Simulation summary

r²SCAN run on cubic boron nitride, substitutional C on the N site next to substitutional O on the N site, charge 0, Cs symmetry finished: ⟨d(C–B)⟩ over 4 B neighbors of the defect C = 1.547 Å, ⟨d(O–B)⟩ over 3 B neighbors of the defect O = 1.618 Å, net spin magnetic moment = 0 μB